First-principles data

orthorhombic NpInAgS<sub>4</sub> [Imma] | DFT-r2SCAN | electron effective mass along the b axis: 4.9 m0